Calculated properties

Crystal & Case & Theory & Result \\
\hline
gaseous CrO2(OH)2 & name: dihydroxodioxochromium & ωB97X-D3(BJ) & zero-point energy 0.960 eV; lowest harmonic wavenumber 234 cm-1; highest harmonic wavenumber 3855 cm-1 \\
gaseous Pt(cod)⁻ & doublet, anion of: (1,5-cyclooctadiene)platinum & ωB97X-D3(BJ) & zero-point energy 4.947 eV \\
gaseous Co(C2H4)2 & name: bis(ethylene)cobalt & ωB97X-D3(BJ) & zero-point energy 2.881 eV \\
gaseous VCl3(OEt)⁻ & triplet, anion of: trichloro(ethoxo)vanadium & ωB97X-D3(BJ) & zero-point energy 2.013 eV \\
gaseous CaS⁺ & doublet, cation of: calcium monosulfide & ωB97X-D3(BJ) & zero-point energy 0.027 eV; harmonic wavenumber 435 cm-1 \\
gaseous YCl2(NCO)⁺ & doublet, cation of: dichloro(isocyanato)yttrium & ωB97X-D3(BJ) & zero-point energy 0.395 eV; lowest harmonic wavenumber 45 cm-1; highest harmonic wavenumber 2208 cm-1 \\
gaseous BCl(OMe) & name: chloro(methoxo)boron & ωB97X-D3(BJ) & zero-point energy 1.265 eV; lowest harmonic wavenumber 87 cm-1; highest harmonic wavenumber 3166 cm-1 \\
gaseous RuCp(CO)⁻ & triplet, anion of: carbonyl(cyclopentadienyl)ruthenium & ωB97X-D3(BJ) & zero-point energy 2.467 eV \\
gaseous SnCl3(NC4H8)⁻ & doublet, anion of: trichloro(pyrrolidino)tin & ωB97X-D3(BJ) & zero-point energy 3.325 eV \\
gaseous Ta(O)Me2⁻ & singlet, anion of: dimethyloxotantalum & ωB97X-D3(BJ) & zero-point energy 1.894 eV \\
gaseous Ru(OMe)⁺ & quintet, cation of: methoxoruthenium & ωB97X-D3(BJ) & zero-point energy 1.102 eV; highest harmonic wavenumber 3173 cm-1 \\
gaseous Sc(OH)3⁻ & doublet, anion of: trihydroxoscandium & ωB97X-D3(BJ) & zero-point energy 0.968 eV; lowest harmonic wavenumber 122 cm-1; highest harmonic wavenumber 3967 cm-1 \\
gaseous SnS⁺ & doublet, cation of: tin monosulfide & ωB97X-D3(BJ) & zero-point energy 0.026 eV; harmonic wavenumber 420 cm-1 \\
gaseous HfF(NH2) & name: amidofluorohafnium & ωB97X-D3(BJ) & zero-point energy 0.696 eV; lowest harmonic wavenumber 101 cm-1; highest harmonic wavenumber 3655 cm-1 \\
gaseous MoClBr⁻ & sextet, anion of: bromochloromolybdenum & ωB97X-D3(BJ) & zero-point energy 0.039 eV \\
gaseous SiCl3(StBu) & name: (tert-butanethiolato)trichlorosilane & ωB97X-D3(BJ) & zero-point energy 3.573 eV \\